DFT results

Calculations on the brookite TiO$_{2}$(010) surface (Pbca) (thickness t = 4.6 Å) with PBE+U yield an ionization potential of 8.0 eV. When TiO2 (phase not stated) is measured, the ionisation energy is 7.3 eV.